First-principles data

formula, space group, theory, remark, E_form [eV per atom]
AlSi2NbO8, I-4m2, MACE-MPA-0+D3(BJ) (machine-learned potential), -, -2.83
Sc3InN4, C2/m, DFT (r2SCAN), -, -1.60
Al5In3P2Bi2Sb4, Cm, DFT (r2SCAN), doubtful: it includes the strain energy of another functional's geometry, -0.20
AuAg3, P63/mmc, DFT (r2SCAN), doubtful: it includes the strain energy of another functional's geometry, -0.04
SbFeCTe, Pmn21, DFT (PBEsol), -, 0.71
Hf2ZrSnS8, I-42m, DFT (PBEsol), -, -1.18
ScYN2, C2/m, PET-OMat-S (machine-learned potential), -, -1.82
Rb2MnNiF8, P21/c, PBE+U, -, -2.70
Ba2ZnGeO5, Pmm2, MACE-MPA-0 (machine-learned potential), -, -2.10
Pt2NiCu9, P4/mmm, LAK, doubtful: it includes the strain energy of another functional's geometry, -0.08
Nb2MoReS8, Pmm2, DFT-LDA, doubtful: it includes the strain energy of another functional's geometry, -1.14
KLuHf2Se6, Amm2, DFT (r2SCAN), doubtful: it includes the strain energy of another functional's geometry, -1.42